Computed values

PI3 in R-3, -1.5% uniaxial strain along [1-100], other dimensions held by r2SCAN+D3(BJ) -> mean distance to the nearest neighbour 2.489 Å, shortest distance from P to its first shell of neighbours 2.488 Å, longest distance from P to its first shell of neighbours 2.491 Å
alpha-Ti in P63/mmc, +1.8% shear strain between [0001] and [1-100] by PBEsol -> mean distance to the nearest neighbour 2.817 Å, shortest distance from Ti to its first shell of neighbours 2.817 Å, longest distance from Ti to its first shell of neighbours 2.901 Å
WO$_3$ in P4/nmm, +4.5% shear strain between [001] and [110] by PBE -> mean distance to the nearest neighbour 1.841 Å, longest distance from W to its first shell of neighbours 1.916 Å
InGaAlP$_3$ in P3m1, +1.2% shear strain between [1-100] and [0001] by PBE -> mean distance to the nearest neighbour 2.406 Å, shortest distance from P to its first shell of neighbours 2.374 Å, longest distance from P to its first shell of neighbours 2.577 Å